DFT results

| Crystal | Symmetry | System | Theory | Remark | Result |
|---|---|---|---|---|---|
| GaPTe$_2$Se$_2$ | P1, no. 1 | - | GGA-PBEsol | without LO-TO splitting | highest phonon wavenumber at q = 0 (without LO–TO splitting) 380 1/cm |
| Y$_3$Zn | P4/mmm, no. 123 | - | MS-B86bl | - | volume 28.6 Å³ per atom |
| CaYIr4 | F-43m | +1% biaxial strain in the (001) plane | HSE | - | volume 17.8 Å³ per atom |
| Y$_2$Pt$_3$CuAl$_2$ | P3m1, no. 156 | - | HSE | - | electronic density of states near the Fermi level (within about 0.2 eV) 0.452 states/eV per atom |
| Ti3WAu2 | P4/mmm | - | WC | doubtful | maximum atom-resolved spin moment 0.634 μB |
| Ni$_2$PtSe$_6$ | R$\bar{3}$, no. 148 | - | PBEsol+DMFT | - | largest long-lived d-shell local moment in the paramagnetic state 0.101 μB; highest instantaneous on-site magnetic moment of the d electrons 1.089 μB; quasi-particle mass in units of the bare band mass 1.143 |
| GaB$_2$As$_2$Sb | Imm2, no. 44 | - | HSE12s | - | electronic density of states near the Fermi level (within about 0.2 eV) 0.038 states/eV per atom |
| NbWMo$_2$ | F$\bar{4}$3m, no. 216 | - | HSE | - | electronic density of states near the Fermi level (within about 0.2 eV) 0.364 states/eV per atom; Fermi velocity averaged over the Fermi surface 9.282 10⁵ m/s; Hill shear modulus 117.9 GPa; E$_{Hill}$ 309.1 GPa; elastic constant C$_{11}$ 493.0 GPa; elastic constant C$_{12}$ 161.0 GPa |
| In$_7$PAs$_6$ | R3m, no. 160 | - | HISS+SOC | - | volume 27.4 Å³ per atom |
| SrGaPO | P3m1, no. 156 | - | GGA-PBEsol | - | incompressibility 74 GPa |
| Ir$_{10}$NiAg | I4/mmm, no. 139 | - | r²SCAN | - | formation enthalpy 0.13 eV/atom |
| HfZrCuZn | P4mm | - | HSE | - | theoretical bandgap energy 0.00 eV |
| Ga4AlP3As2 | R3m | - | GGA-PBEsol | - | isotropic aggregate V$_S$ 3.324 km/s; elastic Debye temperature θ$_D$ 397.1 K |
| V$_4$NiPd | Cmmm, no. 65 | +3% biaxial strain in the (001) plane, other dimensions held | SevenNet-l3i5 (machine-learned potential) | without LO-TO splitting | highest phonon wavenumber at q = 0 (without LO–TO splitting) 242 1/cm |
| GaAlS2Se | Cm | - | PBEsol on HSE06 bands with spin–orbit coupling | - | orientation-averaged electron mobility at 300 K 227.3 cm²/Vs; electron mobility along the stress direction at 300 K 238.7 cm²/Vs; mean transverse electron mobility (⊥ to the loading axis, 300 K) 221.6 cm²/Vs; hole mobility at 300 K averaged over x, y and z 15.57 cm²/Vs; μ$_p$ (∥ stress, 300 K) 30.05 cm²/Vs; μ$_p$ (⊥ stress, avg., 300 K) 8.334 cm²/Vs |
| CaMg$_5$P$_4$ | P$\bar{3}$m1, no. 164 | +2.4% biaxial strain in the (0001) plane | r²SCAN | - | cell length a 4.288 Å; c 13.31 Å; density 2.237 g/cm3; mean nearest-neighbour (NN) spacing 2.662 Å; minimum distance from Ca to its nearest neighbors 3.032 Å; longest Ca–X distance (X = first-shell neighbor) 3.032 Å |